Task: estimate the r²SCAN result for Sn8NiY4 (No. 25).
Answer: magnetic moment 0.0 μ_B/atom

Task: estimate the r²SCAN result for SnNi2Hf2 (No. 156).
Answer: ρ_calc 11.12 g/cm^3, signed distance to the hull of all other phases (positive above) 143 meV per atom, cohesive energy 5.52 eV per atom and electronic density of states at the Fermi level N(EF) 0.26 per eV per atom

Q: What does HSEsol give for Sn3Cs3SiCl13 (No. 146)?
A: The theoretical Eg is 4.5 eV.

In experiments on InCuSe2 (I-42d), the formation enthalpy is -200 kJ/mol.
Q: What does HSEsol give for chalcopyrite InCuSe2?
A: The enthalpy of formation is -0.6 eV per atom.